First-principles data

crystal & case & method & remark & E_seg vs. slab center (negative favors segregation) [eV per La] \\
\hline
a free-standing (100) film of 6 cation layers cut from polar orthorhombic (Pca21) ZrO2 & polar axis c, 1×2 cell, bare, doped with 1 La for Zr and 1 F for O per 51 Å² cell, dopants in the second cation layer & r²SCAN on r²SCAN+rVV10 geometries & the same calculation in r2SCAN+rVV10 missed its lab check & -0.419 \\